Simulation summary

r²SCAN run on TiMoCo2 (space group Cmmm) finished: volume = 12.7 A^3/atom
PET-OMAD-S (machine-learned potential) run on LiPN2 (space group I-42d) (remark: without LO-TO splitting) finished: maximum zone-center phonon frequency (no LO-TO splitting) = 1025 cm^-1